Computed values

## the reaction SiN(CH3)2* + H* → HN(CH3)2* + Si* on Si-terminated C49-TiSi2(021) (axes a < c < b)
optB88-vdW//rev-vdW-DF2 results
remark: the same calculation in rev-vdW-DF2 missed its lab check; the saddle is only one stage's, and another may be higher; DFT didn't follow the whole path
ΔE‡ from the separately adsorbed reactants: 1.27 eV

## clean silicon (001) 2×1 surface under an equibiaxial in-plane strain of −3.0%, reaction Ga (adatom) + Si (top layer) → Ga (top layer) + Si (adatom) (an adatom's exchange into the top layer), slab model with a 2.22 nm² lateral cell
RPBE//r2SCAN+rVV10 results
remark: not checked against measurements; a bare dimer is flat rather than buckled in some state; a structure isn't fully relaxed
activation energy: 1.31 eV
activation energy for the back reaction: 0.58 eV

## gaseous C7H4F3 (SMILES FC(F)(F)c1[c]cccc1)
ωB97M-V//ωB97X-D3(BJ) results
remark: not checked against measurements
IP_ad: 8.64 eV

## free-standing (101) slab of polar orthorhombic (Pca21) HfO2 with 6 cation layers, polar axis [001], adsorbed species: OH⁻ (positive face) and H⁺ (negative face), 1 each per 36 Å²
r2SCAN+rVV10 results
remark: not checked against measurements
specific surface energy (mean of both faces, relative to the crystal and free H2O at 0 K): 1.55 J/m2
E − E_ref (ref.: bulk monoclinic P21/c with isolated H2O at 0 K): 632.7 meV per cation
energy of the uncleaved crystal above the bulk monoclinic phase (space group P21/c): 44.8 meV per cation
E(products) − E(reactants) per pair of charges put on the faces when the bare slab takes up H2O: -3.593 eV

## bare Mo(110), one impact of a neutral 15 eV Ar atom, incident along the normal, aimed at a point 0.1 Å from the highest Mo atom, on a line that passes 0.10 Å from Mo at the top and 1.47 Å from Mo 2.1 Å below the top, slab at 0 K, depths below the host's highest atom, negative above it
r2SCAN molecular dynamics results
remark: one trajectory, not a mean
distance of the incident particle from the nearest target atom 69.6 fs into the simulation: 3.83 Å
distance of the incident particle from the nearest target atom 83.6 fs into the simulation: 4.32 Å

## AlMe3 adsorbed on 4H-SiC(0001), with one H on each top Si atom, coverage 1.02 per nm², intact
r2SCAN+rVV10 results
remark: not checked against measurements; counts from the monomer, though the vapour can be largely dimers
binding energy to the surface (negative if bound): -0.37 eV

## reaction Cu(iPr-amd)* + H* → Cu* + HiPr-amd* on Al-terminated θ-CuAl2(001), HiPr-amd: N,N'-diisopropylacetamidine, iPr-amd: N,N'-diisopropylacetamidinate
RPBE//rev-vdW-DF2 results
remark: the saddle is only one stage's, and another may be higher; DFT didn't follow the whole path
ΔE‡ from the separately adsorbed reactants: 1.48 eV

## gas-phase electron-impact dissociative ionization e + BH3(OH2) → BH3⁺ + H2O + 2e
r2SCAN-D4//ωB97X-D3(BJ) results
remark: not checked against measurements
thermodynamic threshold energy at 0 K: 12.25 eV

## a-In-Zn-O (cation ratio In:Zn = 1:3), O atom (of a hydroxyl; neighbours Zn at 1.97 Å (which has 5 O), In at 2.10 Å (6 O); H at 1.011 Å; 1.01 Å from the defect) at interstitial H (charge +1; as a hydroxyl; nearest metals Zn at 2.3 Å, In at 2.5 Å, Zn at 2.7 Å, Zn at 2.7 Å and Zn at 2.8 Å)
r2SCAN ΔSCF results
remark: a learned potential made the glass; includes a lasting rearrangement of the glass; without the cell's charged background, about 0.2 eV higher per unit of positive charge
O 1s core-level binding energy shift relative to the O average in the defect-free film: 0.79 eV

## Si (Fd-3m), Si recoil, E_PKA = 20.6 eV, one run, T = 0 K, 144 atoms, CN = 4 (Si), initial velocity along [-0.17 -0.23 1], 39° off the PKA→bonded neighbor vector, impact parameter b = 1.5 Å to Si 1.8 Å ahead
r2SCAN molecular dynamics results
PKA kinetic energy at t = 37.35 fs: 6.15 eV
PKA kinetic energy at t = 56.64 fs: 0.53 eV
PKA kinetic energy at t = 84.35 fs: 0.26 eV

## amorphous Ta2O5 with 4.7 OH/nm², reaction O-H* + O-Hf(NMe2)3* → (O)2Hf(NMe2)2* + HNMe2 (later ligand exchange; following O-H* + Hf(NMe2)4 → O-Hf(NMe2)3* + HNMe2; the grafted Hf is bonded to one O and one OH of the surface), slab model with a 1.27 nm² lateral cell
RPBE//r2SCAN+rVV10 results
remark: not checked against measurements; one patch of a glass that a learned potential made
E_des (product): 0.84 eV

## Re (P63/mmc), coherent twin boundary with (10-11) as the twin plane
r²SCAN results
remark: not checked against measurements
planar fault energy: 362 mJ/m²

## gaseous Si(O)H⁻, singlet, anion of: hydridooxosilicon
ωB97X-D3(BJ) results
Hirshfeld partial charge on silicon: -0.19 e
Hirshfeld partial charge on oxygen: -0.61 e
Hirshfeld partial charge on hydrogen: -0.21 e

## interstitial C at the metastable form of the coincidence interface of NiAl(110) with N-terminated wurtzite AlN(000-1), 0.93 nm² of interface per solute atom, surface cell ratio 8:11, relative rotation 12.4°, residual AlN strain 3.7% / -2.7%
GGA-PBEsol results
remark: not checked against measurements; an idealized interface, with no sites tried inside the AlN; the clean interface may be only metastable
segregation energy for the energetically preferred site, interstitial solute in bulk NiAl as reference (negative = stable segregation): -2.03 eV

## amorphous SiO2 with 4.1 OH per nm², band of the Si-O stretch of OH bonded to Si (mixed with the motion of the slab's own bonds; the higher in wavenumber of 2 such; one mode per cell) at the reacting site before the step O-H* + SiHCl3 → O-SiHCl2* + HCl, 1.5 nm² cell
r2SCAN+rVV10 results
remark: such values missed their lab check in r2SCAN+rVV10; one small patch, and a learned potential made the glass
harmonic frequency ω: 964 1/cm
harmonic wavenumber with deuterium substituted for hydrogen: 944 1/cm

## am-Ga2O3, O atom (neighbours Ga at 1.87 Å (which has 4 O), Ga at 1.98 Å (5 O), Ga at 2.10 Å (6 O); 3.21 Å from the defect) at an O vacancy (charge +1; the missing O was bonded to 3 Ga; nearest metals Ga at 1.9 Å, Ga at 2.4 Å, Ga at 3.0 Å, Ga at 3.2 Å and Ga at 3.7 Å)
r²SCAN results
remark: not checked against measurements; a learned potential made the glass; this form is never the stable one in HSE06
¹⁷O a_iso: -55.4 MHz
oxygen-17 principal hyperfine parameter A of smallest magnitude: -46.8 MHz
intermediate-magnitude principal component of the oxygen-17 hyperfine interaction: -46.9 MHz
¹⁷O hyperfine tensor eigenvalue of greatest magnitude: -72.6 MHz

## the reaction SiCl3CH2CHCH2* → SiCl2CH2CHCH2* + Cl* on Si-terminated NiSi2(111)
harmonic transition-state theory on optB88-vdW//rev-vdW-DF2 results
remark: the same calculation in rev-vdW-DF2 missed its lab check on barriers
log10 of the forward rate coefficient in s⁻¹ at 200 °C: 1.8
log10 of the forward rate coefficient in s⁻¹ at 300 °C: 3.6
log10 of the forward rate coefficient in s⁻¹ at 400 °C: 4.9
log10 of the backward rate constant in site⁻¹ s⁻¹ at 300 °C and unit coverages: -3.8
log10 of the fraction of gas-phase collisions with the surface that lead to reaction at 300 °C: -5.0

## elementary step SiClF* + * → SiCl* + F* on tetragonal WSi2(112) with Si termination
harmonic transition-state theory on RPBE//rev-vdW-DF2 results
log10 of the forward rate coefficient in s⁻¹ at 200 °C: 4.7
log10 of the forward rate coefficient in s⁻¹ at 300 °C: 6.1
log10 of the forward rate coefficient in s⁻¹ at 400 °C: 7.1
log10 of the backward rate constant in site⁻¹ s⁻¹ at 300 °C and unit coverages: 3.4

## gas-phase dissociation ZrCp(NH2) → ZrCp + NH2
ωB97M-V//ωB97X-D3(BJ) results
remark: not checked against measurements; a ground state's spin is unsure
0 K bond dissociation energy: 4.43 eV

## wurtzite-structure GaN with an overall cation-site Sc fraction of 41.7% and the dopants filling adjacent cation layers along c in turn, Ga28Sc20N48 supercell, zero stress
GGA-PBEsol results
remark: the same calculation in r2SCAN+rVV10 missed its lab check
electronic dielectric constant in the basal plane: 6.43
ε∞ parallel to c: 6.45

## the gas-phase dissociation Si(SiH3)Cl2⁺ → SiCl2 + SiH3⁺
ωB97M-V//ωB97X-D3(BJ) results
remark: not checked against measurements
energy of dissociation at 0 K: 2.23 eV

## hydroxylated α-Al2O3(0001) surface with 15.3 bridging OH groups per nm², band of the O-H stretch of hydrogen-bonded OH bonded to two Al and Hf (2 modes per cell) at the reacting site after the step O-H* + HfCl4 → O-HfCl3* + HCl, computational cell 1.4 nm² in area
r2SCAN+rVV10 results
remark: the product may have lower forms
average length of the stretching bonds: 0.986 Å
k∥ (Cartesian, interatomic, along the bond): 38.9 eV/Å²
hydrogen-to-oxygen distance in the hydrogen bond: 2.03 Å

## amorphous SiO2 with one OH group to six Si (modelled as Si36O75H6), one CO molecule, at one cell's lowest site, centred 3.06 Å from the nearest atom of the undisturbed glass, closest contact C to H 2.16 Å
r2SCAN+rVV10 results
remark: not checked against measurements; the glass is a bond-switching model
ΔE_sol (free gas → dissolved state, negative if exothermic): -0.34 eV
vibrational zero-point contribution to the solution energy E_sol: 0.04 eV

## the gas-phase ion-pair formation e⁻ + PH2(SiH3) → PH2⁻ + SiH3⁺ + e⁻
B2GP-PLYP-D3(BJ)//ωB97X-D3(BJ) results
remark: not checked against measurements
thermodynamic threshold energy at 0 K: 9.86 eV